Zr3S4 (space group Cmmm) by r2SCAN, with independent particles → 365 nm k value of the film 1.00, index of refraction of the film at 365 nm 1.93